Computed values

CoMo [Pm3̄m]; DFT-LDA; density of states within about 0.2 eV of the Fermi level: 2.007 states/eV per atom; mean Fermi velocity: 2.648 10⁵ m/s; spin polarisation near the Fermi level: -34.34 %; largest spin moment on one atom: 1.232 μB
Hf₂TiSi₆ [C222]; SCAN; density of states within about 0.2 eV of the Fermi level: 0.356 states/eV per atom
MnNbP2 [P-3m1]; DFT (r2SCAN); density of states within about 0.2 eV of the Fermi level: 0.560 states/eV per atom; mean Fermi velocity: 3.633 10⁵ m/s; spin polarisation near the Fermi level: -28.71 %; largest spin moment on one atom: 2.697 μB
NbZrSe₂Te₂, freestanding sheet; DFT (PBEsol); density of states within about 0.2 eV of the Fermi level: 0.531 states/eV per atom
Pb₂SnGe₃ [I4̄m2]; WC; density of states within about 0.2 eV of the Fermi level: 0.161 states/eV per atom
Nb₂Ti₃C₂N₃ [Imm2], under biaxial strain of -2.25% in the (001) plane; DFT-LDA; density of states within about 0.2 eV of the Fermi level: 0.404 states/eV per atom
NbTaLi₂S₆ [R3̄], uniaxial [0001] strain of -1%; DFT (PBE); density of states within about 0.2 eV of the Fermi level: 0.050 states/eV per atom
MoNbO₅ [Amm2], under biaxial strain of +2.4% in the (001) plane; DFT (PBEsol); density of states within about 0.2 eV of the Fermi level: 0.322 states/eV per atom; spin polarisation near the Fermi level: 40.22 %; largest spin moment on one atom: 0.295 μB; mean in-plane stress, positive in tension: 9.996 GPa
NbWSe₂Te₂ [P3m1]; DFT (PBE); density of states within about 0.2 eV of the Fermi level: 0.569 states/eV per atom
MoTiS₄ [P6̄m2], under biaxial strain of -3% in the (0001) plane; r2SCAN+rVV10 (remark: doubtful); density of states within about 0.2 eV of the Fermi level: 0.111 states/eV per atom
CrNb₂Se₄ [C2/m], uniaxial [100] strain of +2%; BLYP (remark: doubtful); density of states within about 0.2 eV of the Fermi level: 1.049 states/eV per atom; energy relative to the unstrained cell: 2.430 meV/atom; uniaxial stress, positive in tension: 1.943 GPa
AuMnP [P6̄2m], cell parameters taken from MnNiP; DFT (PBEsol); density of states within about 0.2 eV of the Fermi level: 0.460 states/eV per atom; spin polarisation near the Fermi level: -62.13 %; largest spin moment on one atom: 1.335 μB
HfSnP2Br2 [Pm]; DFT (PBE); density of states within about 0.2 eV of the Fermi level: 0.308 states/eV per atom
VHfSi₂ [Pmn2₁]; AM05; density of states within about 0.2 eV of the Fermi level: 0.642 states/eV per atom
VW2 [Fmmm], -0.8% biaxial strain in the (001) plane; RPBE; density of states within about 0.2 eV of the Fermi level: 0.591 states/eV per atom; mean Fermi velocity: 5.848 10⁵ m/s; energy relative to the unstrained cell: 2.752 meV/atom; mean in-plane stress, positive in tension: -3.492 GPa
B1 silver fluoride; PBEsol+SOC (remark: doubtful); density of states within about 0.2 eV of the Fermi level: 0.236 states/eV per atom